Computed values

| Compound | Symmetry | Case | Functional | Result |
|---|---|---|---|---|
| V3W (110) | Fm-3m | 8.5 Å thin film | LDA+SOC | surface energy 3.01 J/m² |
| Cs2PoCl2Br4 (101) | I4/mmm | 18.8 Å thin film | HISS+SOC | ionization energy 7.09 eV |